Computed values

| crystal | symmetry | case | theory | remark | ionization potential [eV] |
|---|---|---|---|---|---|
| In₃Ga₃S₂Te₄ | #8 | free-standing 2D crystal, thickness of 2 layers | MS-PBEl | - | 5.28 |
| InSiS₃ | - | neutral silicon antisite on the indium site (SiIn) in a sheet, supercell of 30 atoms | v2-sregTM | doubtful | 4.91 |
| (010)-oriented In₂Al₃Sb₅ surface | #44 | 11.1 Å thick film | sX-LDA | - | 5.14 |
| (001)-oriented cubic ZnO₂ surface | - | 4.9 Å thick film | HSE06 | - | 6.28 |
| (010)-oriented Li₃TaO₄ surface | #12 | 7.6 Å thick film | HSE06 | - | 7.87 |
| (010)-oriented monoclinic RuP₄ surface | - | 11.6 Å thick film | r2SCAN | - | 5.32 |
| (100)-oriented Ag₂InBS₄ surface | #82 | 5.5 Å thick film | HSE06 | - | 5.94 |
| (010)-oriented double perovskite La₂NiRuO₆ surface | - | 8.5 Å thick film | r²SCAN+rVV10 | - | 4.52 |